Computed values

Q: What does DFT-PBE give for InAlB4N6 in Cm (remark: doubtful: it includes the strain energy of another functional's geometry)?
A: The mixing enthalpy with respect to Cm InAl5N6 and Cm InB5N6 is 168.4 meV per atom.

Task: estimate the MACE-MPA-0 (machine-learned potential) result for InAl4BN6 in Cm (remark: doubtful: the cell and its end members may not have kept one structure).
Answer: mixing enthalpy with respect to Cm InAl5N6 and Cm InB5N6 120.5 meV per atom